| Crystal | Case | Method | Remark | A_iso(²⁹Si) [MHz] | b(²⁹Si) (A∥ = a + 2b) [MHz] |
|---|---|---|---|---|---|
| 4H-SiC | fluorine interstitial next to magnesium incorporated on the silicon sublattice, 4H polytype, charge +1, spin 1, on the quasi-cubic site of Si, about Cs symmetry, nucleus: Si with 4 C at 1.85 to 1.95 Å and 1 Mg at 2.58 Å, 1.87 Å from the atom with the most spin, mean of 2 alike | HSE | the isotropic part lacks core polarization | 13.8 | -0.59 |